## O vacancy near the a-Al2O3/monolayer-MoS2 interface, distance to interface 2 = 2.8 Å, in a-Al2O3, Al coordination number 3
HISS results
remark: one site in one model; shallow levels aren't counted; a nearby site is lower; a lower state of another sort isn't counted; a lower structure may be missing
stable charge across the gap of monolayer MoS2: 2 e